DFT results

1. hydroxylated monoclinic HfO2(-111), with 2.3 terminal OH and 2.3 bridging OH per nm², O atom (bonded to C and Ti; one of 2 alike) of intact adsorbed Ti(OiPr)4, coverage 0.57 per nm²: r2SCAN+rVV10 bonded O–C distance 1.41 angstrom, bonded O–Ti distance 1.82 angstrom, height above the topmost non-hydrogen atom of the adsorbate-free surface 2.5 angstrom